DFT results

At the r2SCAN+rVV10 level, Y2Tl2C [#164] (wavelength: 633, thickness: 10) shows a chroma C* of 7, a share of sunlight that a flat surface absorbs of 44 %, a transmittance of daylight through a film 10 nm thick of 28 %, a width of the hyperbolic range of photon energy of 0.12 eV and a contrast of the reflectance between polarisations at 633 nm of 4 points. According to DFT (r2SCAN), LiPd [#187] (wavelength: 633, thickness: 10) has a chroma C* of 4, a share of sunlight that a flat surface absorbs of 37 %, a transmittance of daylight through a film 10 nm thick of 47 %, a width of the hyperbolic range of photon energy of 1.39 eV and a contrast of the reflectance between polarisations at 633 nm of 42 points. According to DFT (r2SCAN), TlIr2O4 [#10] has a chroma C* of 7, a lightness L* of 52, a redness a* of -3, a yellowness b* of -7, a least plasma energy over polarisations of 0.49 eV and a share of sunlight that a flat surface absorbs of 78 %. According to DFT (PBEsol), SrZrWN3 [#156] (wavelength: 633, thickness: 10) has a chroma C* of 22, a share of sunlight that a flat surface absorbs of 51 %, a share of daylight that a film 10 nm thick passes of 30 % and a width of the hyperbolic range of photon energy of 0.00 eV.